Computed values

Rb2Zn3O4 [C2/c], neutral Zn vacancy (site 2 of 2), 36-atom cell | DFT-r2SCAN | calculated widest gap near the Fermi level 2.003 eV | calculated gap between filled and empty levels 0.000 eV